Computed values

ωB97X-D3(BJ) gives gaseous RuOF3I a dipole moment of 2.72 D.

ωB97X-D3(BJ) gives gaseous Ti(OH)Cl3 a dipole moment of 2.68 D.

ωB97M-V without VV10//ωB97X-D3(BJ) gives gaseous Cr(CO)5(SMe2) (name: pentacarbonyl(dimethyl sulfide)chromium) a dipole moment of 4.93 D.

ωB97X-D3(BJ) gives gaseous Ta(CH3O)(CH3)4 a dipole moment of 1.69 D.

rev-vdW-DF2 gives gaseous Mo(C13H28N3)(NtBu)2Cl (C13H28N3 has SMILES CC(C)N=C([N-]C(C)C)N(C(C)C)C(C)C) (from the crystal with space group P-1, Z = 2 per primitive cell, hypothetical packing taken from the W analogue) a dipole moment of 4.80 D, a mean Mo-Cl bond length of 2.378 Å and a mean Mo-N bond length of 1.964 Å.

ωB97X-D3(BJ) gives gaseous RuH(SiHCl2)(cod)(CO)2 (cod: 1,5-cyclooctadiene) a dipole moment of 7.23 D.

ωB97M-V without VV10//ωB97X-D3(BJ) gives gaseous CuF(hfac) (name: fluoro(hexafluoroacetylacetonato)copper) a dipole moment of 3.38 D.

ωB97X-D3(BJ) gives gaseous Ti(N(CH3)2)2Cl a dipole moment of 3.63 D.

ωB97X-D3(BJ) gives gaseous W(SiCl2CH3)(CH3)5 a dipole moment of 3.35 D.

ωB97X-V gives gaseous MoO(CH3O)(acac)2(OH) (acac: acetylacetonate) a dipole moment of 5.29 D.

rev-vdW-DF2 gives gaseous V2(C8H6)(C5H5)2 (C8H6 has SMILES C1=CC2=CC=CC2=C1) (from the crystal with space group P21/c, 4 formula units per primitive cell) (remark: the crystal's bond lengths may be wrong, to judge by measurements) a dipole moment of 1.05 D, a mean V-C bond length of 2.260 Å and a mean bridged V-V distance of 2.502 Å.

ωB97X-D3(BJ) gives gaseous Pt(NH2NH)F5 (remark: a species has a lower, rearranged form) a dipole moment of 9.65 D.

ωB97X-D3(BJ) gives gaseous Si(CH3)2(N(CH3)2)(OH) a dipole moment of 1.50 D.

ωB97X-D3(BJ) gives gaseous SiH2ClOC(CF3)(CHC(CF3)(O)) a dipole moment of 1.23 D.

ωB97X-D3(BJ) gives gaseous Al(CH3CH(CH3)O)(Si(OH)3)(CH3) a dipole moment of 1.85 D.

rev-vdW-DF2 gives gaseous Bi2F10, the dimer of BiF5 (from the crystalline phase in I4/m with Z_prim = 1) (remark: the crystal's bond lengths may be wrong, to judge by measurements) a dipole moment of 0.00 D and a lowest harmonic wavenumber of 54 cm-1.